crystal, theory, remark, electron barrier [eV], hole barrier [eV]
Cr(100) (Im-3m)/InSe(0001) (P6_3/mmc) contact, r²SCAN+rVV10 with HSE06 band edges, this method failed a lab check: a barrier's change between two metals on one substrate, 0.63, 0.49
PdCoO2(01-12) (R-3m)/AlInAs2(100) (P-4m2) [zincblende (110)] contact, r²SCAN+rVV10 with HSE06 band edges, this method failed a lab check: a barrier's change between two metals on one substrate, 0.57, 0.83